Calculated properties

We ran DFT-r2SCAN on Hf2I3Br3 [Pm] (remark: doubtful) and found that its average DOS within approximately ±0.2 eV of the Fermi level is 0.319 states/eV per atom.

We ran DFT (LDA) on TiTaWSi6 [P2] and found that its ΔH<sub>f</sub> is -0.56 eV atom⁻¹.

We ran PET-OMAD-S+D3(BJ) (machine-learned potential) on Mg<sub>2</sub>HgSeTe<sub>2</sub> [P3m1] (+2.4% (0001) biaxial strain, out-of-plane dimension fixed) and found that its lowest zone-center optical phonon frequency (negative if imaginary) is 23.36 cm⁻¹.

We ran DFT (LDA) on In<sub>2</sub>TeS [R-3m] (remark: doubtful: it includes the strain energy of another functional's geometry) and found that its ΔH<sub>f</sub> is -0.43 eV atom⁻¹.

When bismuth indate [R32] is calculated with DFT-PBEsol, the ΔH<sub>f</sub> is -1.41 eV atom⁻¹.

We ran DFT-PBEsol on SnBaS<sub>2</sub> [P2<sub>1</sub>/c] (uniaxial ε_[010] = +2%, ε<sub>⊥</sub> = 0) and found that its lowest zone-center optical phonon frequency (negative if imaginary) is 20.63 cm⁻¹, its average high-frequency dielectric constant is 7.612 and its directionally averaged long-wavelength refractive index is 2.759.

We ran DFT-PBE on NbMn4Ni4As4 [I4/m] and found that its largest single-site spin moment (m<sub>max</sub>) is 3.220 Bohr magnetons.

When yttrium orthochromite [R-3c] is calculated with PBE+U, the computed energy gap is 3.23 eV.